Calculations on Ba₄MgZnBi₄ (I222, #23) with DFT (PBEsol) yield a directional harmonic mean hole mass ⟨1/mh*⟩⁻¹ of 0.187 m_0 and a mixing enthalpy with respect to Ibam Ba₂MgBi₂ and Ibam Ba₂ZnBi₂ of 5.070 meV per atom.

Calculations on MgZn3SeTe3 (Cm) with DFT-LDA yield a directional harmonic mean hole mass ⟨1/mh*⟩⁻¹ of 0.224 m_0.